Compound; Symmetry; Case; experimental value; Functional; Result
HfV2SnO8; I-42m; -; -; PBE+U; net magnetic moment μ 0.17 Bohr magnetons per atom
Sc2GaN3; P-3m1; uniaxial strain ε = -1.6% along [11-20]; -; PET-MAD-S 1.6 (machine-learned potential); "strain energy per atom 3.117 meV per atom; uniaxial stress σ (positive in tension) -5.880 GPa"
Fe9CoPd2; P4/mmm; -0.75% equibiaxial strain in (001); -; DFT-PBEsol; "unit cell dimension a 3.965 Å; unit-cell parameter c 9.081 Å; density ρ 9.005 g/cm^3; avg. NN distance rNN 2.473 Å; shortest Pd nearest-neighbour distance 2.517 Å; distance from palladium to the furthest atom in its first coordination sphere 3.197 Å"
L10 PdZn; -; -; -; DFT-PBEsol; lowest q = 0 optical phonon frequency ν_opt (minus sign if imaginary) 180.5 cm-1
RuFe2Ni; P4/mmm; at 10 GPa; -; MACE-MPA-0 (machine-learned potential); average volume per atom 11.7 Å^3/atom
CsPbBrCl2; P4/mmm; -; -; DFT (r2SCAN); hole eff. mass (directional harmonic avg.) 0.186 mₑ
diantimony triselenide (Sb2Se3); -; two-dimensional structure; -; HSE03; calculated Eg^dir 1.207 eV
TiSnS4; -; two-dimensional structure, using the ZrSnS4 cell parameters; -; rVV10; EA 6.48 eV
SnPtS4; -; two-dimensional structure, +1.2% equibiaxial in-plane strain; -; DFT-PBEsol; ionization energy 6.12 eV
CdZn3O4; P3m1; -; -; PBE+U; average volume per atom 12.9 Å^3/atom
NbReS2Se2; P-6m2; ε = +2% along [1-100], all other strain components zero; -; r2SCAN+D3(BJ); "avg. NN distance rNN 2.493 Å; shortest Re nearest-neighbour distance 2.410 Å; distance from rhenium to the furthest atom in its first coordination sphere 2.421 Å"
Pb2ZrSnO6; P4mm; -; -; SevenNet-0 (machine-learned potential); ΔHf -1.95 eV/atom
Sr2TiSnO6; Fm-3m; -; -; DFT-PBE; ΔHf -2.68 eV/atom
WRe; Cmmm; -; W0.50Re0.50 (alloy, D8b (sigma), P42/mnm): Debye temperature = 327 K (calorimetric, low-temperature limit); MACE-MPA-0 (machine-learned potential); "GH 114.3 GPa; isotropic Young's modulus in the Voigt–Reuss–Hill (VRH) scheme 307.5 GPa; isotropic Poisson ratio (VRH) 0.345; polycrystalline longitudinal sound velocity 4.922 km s⁻¹; polycrystalline shear wave velocity 2.393 km s⁻¹; ΘD (elastic) 321.8 K"
Cd4SSeTe2; Pm; -; -; DFT-PBEsol; average volume per atom 30.2 Å^3/atom
K2Zn3N2Te; P6/mmm; -; -; BLYP; average volume per atom 26.7 Å^3/atom